Computed values

crystal  theory  remark  result
amorphous Sn62In26Zn12 oxide  r²SCAN  a learned potential made the glass  static dielectric constant 14.4
melt-quenched amorphous Hf₀.₈₅Al₀.₁₅O₁.₅₇N₀.₂₃  r2SCAN with HSE06's shift  a learned potential made the glass  computed Tauc gap 4.15 eV; refractive index at 633 nm 2.143
melt-quenched amorphous (HfO₂)₀.₆₅₂(SiO₂)₀.₂₄₃(Al₂O₃)₀.₁₀₅  r2SCAN+rVV10  a learned potential made the glass  density 6.779 g/cm³; Young's modulus 131 GPa; mean coordination of the cations 5.44; mean bond length 1.984 Å; formation energy -3.44 eV/atom
melt-quenched amorphous Si₅₉N₂₅H₁₆ (2.550 g/cc)  r2SCAN+rVV10  a learned potential made the glass  Young's modulus 140 GPa; mean coordination 3.70; mean bond length 2.035 Å; formation energy -0.306 eV/atom; pressure 4.4 GPa
amorphous Ge47S29Te24  r2SCAN with HSE06's shift  a learned potential made the glass; this method failed a lab check: Tauc gap, between like materials  computed Tauc gap 0.618 eV
melt-quenched amorphous (In₂O₃)₀.₃₇₉(ZnO)₀.₃₃₁(ZrO₂)₀.₂₉  r2SCAN with HSE06's shift  a learned potential made the glass  refractive index at 633 nm 2.101
a-W₆₄Cu₂₆Hf₁₀ (at.%)  r²SCAN  a learned potential made the glass  density 16.05 g/cm³; mean coordination 12.5; mean bond length 2.829 Å; formation energy 0.357 eV/atom
melt-quenched amorphous HfO₂–TiO₂–ZrO₂ (51 mol% HfO₂, 27 mol% TiO₂, 22 mol% ZrO₂)  r2SCAN with HSE06's shift  a learned potential made the glass  computed Tauc gap 4.30 eV; refractive index at 633 nm 2.192
melt-quenched amorphous Hf₀.₅₈Y₀.₃Al₀.₁₂O₀.₈₄N₀.₆₃  r²SCAN  a learned potential made the glass  static dielectric constant 19.9
amorphous Hf40Y23Al21Zr16 oxynitride with 7% N  r2SCAN with HSE06's shift  a learned potential made the glass  computed Tauc gap 4.36 eV; refractive index at 633 nm 2.080
melt-quenched amorphous Ge₁₆Sb₂₃Se₆₁ (at.%)  r2SCAN+rVV10  a learned potential made the glass  density 4.723 g/cm³; Young's modulus 18.4 GPa; mean coordination 2.60; mean bond length 2.521 Å; formation energy -0.194 eV/atom
melt-quenched amorphous (SnO₂)₀.₇₁(ZrO₂)₀.₁₅(ZnO)₀.₁₄  r2SCAN with HSE06's shift  a learned potential made the glass  computed Tauc gap 2.75 eV; refractive index at 633 nm 2.076
melt-quenched amorphous Hf₀.₇₈Y₀.₂₂O₀.₈₁N₀.₇₂  r²SCAN  a learned potential made the glass  static dielectric constant 21.7
melt-quenched amorphous Ge₂₄Te₂₂Se₅₄ (at.%)  r²SCAN  a learned potential made the glass  static dielectric constant 13.1
melt-quenched amorphous (SnO₂)₀.₄₉₄(Ga₂O₃)₀.₁₆₉(In₂O₃)₀.₁₃(ZnO)₀.₂₀₈  r2SCAN+rVV10  a learned potential made the glass  density 6.296 g/cm³; Young's modulus 121 GPa; mean coordination of the cations 5.38; mean bond length 2.047 Å; formation energy -1.80 eV/atom
melt-quenched amorphous Si₂₉As₄₀Te₃₁ (at.%)  r²SCAN  a learned potential made the glass  static dielectric constant 14.3
melt-quenched amorphous (SnO₂)₀.₆₈₇(In₂O₃)₀.₁₂(Ga₂O₃)₀.₀₈₄(ZnO)₀.₁₀₈  r²SCAN  a learned potential made the glass  static dielectric constant 15.0
melt-quenched amorphous Ge₃₄As₂₆Te₄₀ (at.%)  HSE  a learned potential made the glass  computed gap without tail states 1.33 eV
melt-quenched amorphous Si₀.₅₈La₀.₂₈Y₀.₁₄O₀.₉₇N₀.₅₅  r²SCAN  a learned potential made the glass  formation energy -2.565 eV/atom
amorphous Hf86Ti9Al5 oxide  r2SCAN+rVV10  a learned potential made the glass  density 8.936 g/cm³; Young's modulus 153 GPa; mean coordination of the cations 6.33; mean bond length 2.085 Å; formation energy -3.68 eV/atom
melt-quenched amorphous Ge₁₂Se₂₉S₅₉ (at.%)  r²SCAN  a learned potential made the glass  static dielectric constant 5.71
amorphous La77Lu23 oxynitride with 14% N  r²SCAN  a learned potential made the glass  static dielectric constant 23.0
melt-quenched amorphous SnO₂–ZnO (66 mol% SnO₂, 34 mol% ZnO)  r2SCAN+rVV10  a learned potential made the glass  density 6.337 g/cm³; Young's modulus 128 GPa; mean coordination of the cations 5.41; mean bond length 2.050 Å; formation energy -1.71 eV/atom
melt-quenched amorphous Si₀.₅₃Y₀.₃₄Ca₀.₀₇Sr₀.₀₆O₁.₃N₀.₂₇  r2SCAN with HSE06's shift  a learned potential made the glass  computed Tauc gap 5.12 eV; refractive index at 633 nm 1.797